{"compound": "Y4ScSiTe5", "space_group": "C2/m", "method": "DFT (PBEsol)", "enthalpy of formation [eV per atom]": -1.30}
{"compound": "Zr4AsN3", "space_group": "Pm-3m", "method": "r2SCAN meta-GGA", "enthalpy of formation [eV per atom]": -1.27}
{"compound": "ZrTiSi", "space_group": "I4/mmm", "method": "r2SCAN+SOC", "enthalpy of formation [eV per atom]": -0.81}
{"compound": "NbRh3", "space_group": "Pm-3m", "method": "PET-OMat-S (machine-learned potential)", "enthalpy of formation [eV per atom]": -0.51}
{"compound": "NbCo3NiAg", "space_group": "R3m", "method": "DFT (PBEsol)", "enthalpy of formation [eV per atom]": -0.05}
{"compound": "FrGaS2", "space_group": "C2/c", "method": "r2SCAN meta-GGA", "enthalpy of formation [eV per atom]": -1.23}
{"compound": "Ca2MnI6", "space_group": "P-31m", "method": "r2SCAN+rVV10", "enthalpy of formation [eV per atom]": -1.77}
{"compound": "TiWCoRu5Al4", "space_group": "Pmm2", "method": "DFT (PBEsol)", "enthalpy of formation [eV per atom]": -0.58}
{"compound": "La2RuCo3", "space_group": "P6_3/mmc", "method": "DFT (PBEsol)", "enthalpy of formation [eV per atom]": -0.06}
{"compound": "Zr3TaSe7Te", "space_group": "Cm", "method": "rVV10", "enthalpy of formation [eV per atom]": -1.09}
{"compound": "RbCrF6", "space_group": "R-3", "method": "DFT (PBEsol)", "enthalpy of formation [eV per atom]": -2.51}
{"compound": "PbSnS2", "space_group": "Pmmn", "method": "WC", "remark": "doubtful: it includes the strain energy of another functional's geometry", "enthalpy of formation [eV per atom]": -0.51}
{"compound": "Mg2Pd10AlGa3", "space_group": "Amm2", "method": "SG4", "enthalpy of formation [eV per atom]": -0.67}
{"compound": "Si3CO8", "space_group": "C2", "method": "WC", "remark": "doubtful: it includes the strain energy of another functional's geometry", "enthalpy of formation [eV per atom]": -2.25}
{"compound": "Hf3Zr3TiN7", "space_group": "I4mm", "method": "SevenNet-l3i5 (machine-learned potential)", "enthalpy of formation [eV per atom]": -1.73}
{"compound": "Zr4InGeN2", "space_group": "P-6m2", "method": "DFT (PBEsol)", "enthalpy of formation [eV per atom]": -1.27}